{"formula": "Cs2PdI2Cl2", "sg": "Pmm2", "xc": "r2SCAN+rVV10", "mh* (∥ a) [m_0]": 1.8, "hole mass along the b-axis [m_0]": 5.0, "c-axis hole mass mh,c [m_0]": 10}
{"formula": "Tl3PmAc2S6", "sg": "C2/m, no. 12", "xc": "r2SCAN+rVV10", "effective mass of holes along c* [m_0]": 0.27, "mh* (∥ a) [m_0]": 0.54, "hole mass along the b-axis [m_0]": 0.55}
{"formula": "C20H24CdCl2N8", "sg": "P-1, no. 2", "xc": "r2SCAN+rVV10", "hole effective mass along a direction 8° from [1−11] [m_0]": 6.0, "hole effective mass along a direction 20° from [11−1] [m_0]": 7.6, "hole effective mass along a direction 6° from [1−1−1] [m_0]": 25}
{"formula": "La2TiPdAs2O2", "sg": "P-4m2, no. 115", "xc": "r²SCAN", "mh* (ab plane) [m_0]": 0.51}